Computed values

* zinc blende AlAs, uniaxial strain ε = -1.5% along [110]: HSE06@PBE calculated Eg (direct) 2.739 eV; vs measured: unstrained AlAs (F-43m): smallest direct gap 3.13 eV (Γ point)
* LaRbO₂ in No. 166: PBEsol calculated Eg (direct) 3.363 eV
* MgBe2N2 in P-3m1, -0.5% uniaxial strain along [0001]: TPSS calculated Eg (direct) 5.049 eV
* ordered Cd₀.₅Zn₀.₅Te in No. 115: GW (G0W0 from LDA) calculated Eg (direct) 1.537 eV